Computed values

At the r2SCAN+SOC level, electrons in Ag2Mg2TeO6 (C2/m) shows a thermopower at 900 K for a doping level of 1e+18 cm⁻³ of -559 uV/K, a thermopower at 900 K for a doping level of 1e+19 cm⁻³ of -362 uV/K and a thermopower at 900 K for a doping level of 1e+20 cm⁻³ of -176 uV/K.
At the r2SCAN+SOC level, valence-band holes in Cu$_{2}$ZnGeTe$_{3}$S (#8) (remark: The undoped crystal's own electrons and holes change the coefficient by 10 μV/K or more up to 10¹⁹ per cm³ at 300 K, up to 10²⁰ at 600 K and up to 10²⁰ at 900 K, and the second set's often at heavier doping and lower temperature too. Those values, of which some even have their sign reversed, hang on the overlap, and on giving electrons and holes the same relaxation time. r2SCAN can close a real gap. HSE06 gives these bands a gap of 0.41 eV) shows a thermopower at 900 K for a doping level of 1e+18 cm⁻³ of -9 uV/K, a thermopower at 900 K for a doping level of 1e+19 cm⁻³ of 4 uV/K, a thermopower at 900 K for a doping level of 1e+20 cm⁻³ of 110 uV/K and a thermopower at 900 K for a doping level of 1e+21 cm⁻³ of 127 uV/K.
At the r2SCAN+SOC level, n-type conduction in chalcopyrite LiGaTe$_{2}$ shows a thermopower at 900 K for a doping level of 1e+18 cm⁻³ of -740 uV/K, a thermopower at 900 K for a doping level of 1e+19 cm⁻³ of -542 uV/K, a thermopower at 900 K for a doping level of 1e+20 cm⁻³ of -346 uV/K and a thermopower at 900 K for a doping level of 1e+21 cm⁻³ of -163 uV/K.
At the HSE06+SOC level, valence-band holes in MgAs$_{2}$O$_{6}$ (#162) shows a thermopower at 900 K for a doping level of 1e+18 cm⁻³ of 897 uV/K, a thermopower at 900 K for a doping level of 1e+19 cm⁻³ of 699 uV/K, a thermopower at 900 K for a doping level of 1e+20 cm⁻³ of 500 uV/K and a thermopower at 900 K for a doping level of 1e+21 cm⁻³ of 304 uV/K.
At the HSE06+SOC level, n-type conduction in TlSe-type In$_{0.5}$Ga$_{0.5}$Te shows a thermopower at 900 K for a doping level of 1e+18 cm⁻³ of -7 uV/K, a thermopower at 900 K for a doping level of 1e+19 cm⁻³ of -25 uV/K, a thermopower at 900 K for a doping level of 1e+20 cm⁻³ of -140 uV/K and a thermopower at 900 K for a doping level of 1e+21 cm⁻³ of -65 uV/K.
According to r2SCAN+SOC, electrons in CdSnAsP (I212121) (remark: The undoped crystal's own electrons and holes change the coefficient by 10 μV/K or more up to 10¹⁸ per cm³ at 900 K, and the second set's often at heavier doping and lower temperature too. Those values hang on the gap, and on giving electrons and holes the same relaxation time. r2SCAN usually makes a gap too narrow. HSE06 gives these bands a gap of 0.75 eV) has a thermopower at 900 K for a doping level of 1e+18 cm⁻³ of -187 uV/K and a thermopower at 900 K for a doping level of 1e+19 cm⁻³ of -121 uV/K.
According to r2SCAN+SOC, valence-band holes in SrAl$_{4}$O$_{7}$ (#15) has a thermopower at 900 K for a doping level of 1e+18 cm⁻³ of 733 uV/K, a thermopower at 900 K for a doping level of 1e+19 cm⁻³ of 535 uV/K, a thermopower at 900 K for a doping level of 1e+20 cm⁻³ of 335 uV/K and a thermopower at 900 K for a doping level of 1e+21 cm⁻³ of 125 uV/K.
At the HSE06+SOC level, valence-band holes in InBi (#129) shows a thermopower at 900 K for a doping level of 1e+18 cm⁻³ of 43 uV/K, a thermopower at 900 K for a doping level of 1e+19 cm⁻³ of 44 uV/K, a thermopower at 900 K for a doping level of 1e+20 cm⁻³ of 51 uV/K and a thermopower at 900 K for a doping level of 1e+21 cm⁻³ of 59 uV/K.
At the HSE06+SOC level, n-type conduction in As$_{2}$Se$_{3}$ (#166) shows a thermopower at 900 K for a doping level of 1e+18 cm⁻³ of -340 uV/K, a thermopower at 900 K for a doping level of 1e+19 cm⁻³ of -379 uV/K, a thermopower at 900 K for a doping level of 1e+20 cm⁻³ of -220 uV/K and a thermopower at 900 K for a doping level of 1e+21 cm⁻³ of -116 uV/K.
At the r2SCAN+SOC level, electrons in K2PdF4 (C2/m) (remark: The electrons are so heavy that they may hop rather than move in bands, which the calculation assumes) shows a thermopower at 900 K for a doping level of 1e+18 cm⁻³ of -830 uV/K, a thermopower at 900 K for a doping level of 1e+19 cm⁻³ of -632 uV/K, a thermopower at 900 K for a doping level of 1e+20 cm⁻³ of -433 uV/K and a thermopower at 900 K for a doping level of 1e+21 cm⁻³ of -231 uV/K.
At the r2SCAN+SOC level, holes in Mg2ZnTe3 (Cc) shows a thermopower at 900 K for a doping level of 1e+18 cm⁻³ of 670 uV/K, a thermopower at 900 K for a doping level of 1e+19 cm⁻³ of 472 uV/K, a thermopower at 900 K for a doping level of 1e+20 cm⁻³ of 278 uV/K and a thermopower at 900 K for a doping level of 1e+21 cm⁻³ of 108 uV/K.
According to r2SCAN+SOC, n-type conduction in ordered In$_{0.25}$Al$_{0.75}$P (#215) has a thermopower at 900 K for a doping level of 1e+18 cm⁻³ of -660 uV/K, a thermopower at 900 K for a doping level of 1e+19 cm⁻³ of -462 uV/K, a thermopower at 900 K for a doping level of 1e+20 cm⁻³ of -269 uV/K and a thermopower at 900 K for a doping level of 1e+21 cm⁻³ of -108 uV/K.